| Formula | Space group | System | Functional | Remark | Result |
|---|---|---|---|---|---|
| TiAl3 | I4/mmm | Br hopping between interstitial positions, stable site: Br in place of Al, Al pushed out, fastest path inside the (001) plane, 1 bar partial pressure of Br2, dilute, no compound forming | RPBE + harmonic transition-state theory on rescaled r²SCAN geometries and vibrations | not checked against measurements; one saddle of the network is mostly a move of host atoms, with an assumed prefactor | log₁₀ of the permeability Φ (atoms m⁻¹ s⁻¹) at 100 °C -60.2; log₁₀ of the permeability Φ (atoms m⁻¹ s⁻¹) at 400 °C -25.7; log₁₀ of the permeability Φ (atoms m⁻¹ s⁻¹) at 800 °C -9.6 |
| Ni3Si | Pm-3m | Br hopping between interstitial positions, Br_Si at rest (Si ejected), p(Br2) = 1 bar, infinite dilution, compound formation suppressed | r²SCAN + harmonic transition-state theory | not checked against measurements; the small cell strains the interstitial, raising its energy; the small cell strains the saddle, raising its energy; one saddle of the network is mostly a move of host atoms, with an assumed prefactor; reaching this path from the most stable site may cost more | log₁₀ of the permeability Φ (atoms m⁻¹ s⁻¹) at 100 °C -97.5; log₁₀ of the permeability Φ (atoms m⁻¹ s⁻¹) at 400 °C -46.3; log₁₀ of the permeability Φ (atoms m⁻¹ s⁻¹) at 800 °C -22.5 |
| V2N | P-31m | C migration by the interstitial mechanism, on the way C takes a site of N and pushes that atom out, in the fastest direction, along [001], under 1 bar each of CH4 and H2, as if the solution stayed dilute and no compound formed | RPBE + harmonic transition-state theory on rescaled r²SCAN geometries and vibrations | not checked against measurements; the lowest interstitial has a host atom off its site, which may take a high barrier to reach; in the undisturbed crystal it would dissolve less, bind to vacancies more strongly and perhaps move faster; one saddle of the network is mostly a move of host atoms, with an assumed prefactor | log₁₀ of the permeability Φ (atoms m⁻¹ s⁻¹) at 100 °C -20.4; log₁₀ of the permeability Φ (atoms m⁻¹ s⁻¹) at 400 °C 0.9 |
| MoSi2 | I4/mmm | P migration by the interstitial mechanism, on the way P takes a site of Si and pushes that atom out, in the fastest direction, along [001], under 1 bar of P2, as if the solution stayed dilute and no compound formed | r²SCAN+rVV10 + harmonic transition-state theory on rescaled r²SCAN geometries and vibrations | not checked against measurements | log₁₀ of the permeability Φ (atoms m⁻¹ s⁻¹) at 100 °C -62.3; log₁₀ of the permeability Φ (atoms m⁻¹ s⁻¹) at 400 °C -26.4; log₁₀ of the permeability Φ (atoms m⁻¹ s⁻¹) at 800 °C -9.6 |
| Hf | P63/mmc | F hopping between interstitial positions, direction of maximum diffusivity, only weakly anisotropic, in 1 bar F2, extrapolated from the dilute limit ignoring compound formation | RPBE + harmonic transition-state theory on rescaled r²SCAN geometries and vibrations | not checked against measurements; beyond the dilute limit, so only a formal value | log₁₀ of the permeability Φ (atoms m⁻¹ s⁻¹) at 100 °C 42.0; log₁₀ of the permeability Φ (atoms m⁻¹ s⁻¹) at 400 °C 31.4; log₁₀ of the permeability Φ (atoms m⁻¹ s⁻¹) at 800 °C 26.5 |
| TaSi2 | P6222 | S hopping between interstitial positions, parallel to [001], the direction of highest diffusivity, in S2 gas at 1 bar, treated as a dilute solid solution with no compound phases, at equilibrium S replaces one Si and pushes it off its site | r²SCAN+rVV10 + harmonic transition-state theory on rescaled r²SCAN geometries and vibrations | not checked against measurements; one saddle of the network is mostly a move of host atoms, with an assumed prefactor; reaching this path from the most stable site may cost more | log₁₀ of the permeability Φ (atoms m⁻¹ s⁻¹) at 100 °C -53.6; log₁₀ of the permeability Φ (atoms m⁻¹ s⁻¹) at 400 °C -22.2; log₁₀ of the permeability Φ (atoms m⁻¹ s⁻¹) at 800 °C -7.6 |
| Al3Sc | Pm-3m | P hopping between interstitial positions, P2 atmosphere at 1 bar, treated as a dilute solid solution with no compound precipitation | RPBE + harmonic transition-state theory on rescaled r²SCAN geometries and vibrations | not checked against measurements | log₁₀ of the permeability Φ (atoms m⁻¹ s⁻¹) at 400 °C -2.4 |
| TiSi2 | Fddd | I hopping between interstitial positions, in its equilibrium configuration I kicks out a host Si and occupies its site, along the fastest diffusion direction [001] (a shortest, c longest), I2 pressure of 1 bar, assuming a dilute solution and no compound formation | RPBE + harmonic transition-state theory on rescaled r²SCAN geometries and vibrations | not checked against measurements; the small cell strains the interstitial, raising its energy; the small cell strains the saddle, raising its energy; one saddle of the network is mostly a move of host atoms, with an assumed prefactor; one hop wasn't confirmed by a DFT saddle, so a barrier may be higher | log₁₀ of the permeability Φ (atoms m⁻¹ s⁻¹) at 100 °C -88.1; log₁₀ of the permeability Φ (atoms m⁻¹ s⁻¹) at 400 °C -41.1; log₁₀ of the permeability Φ (atoms m⁻¹ s⁻¹) at 800 °C -19.3 |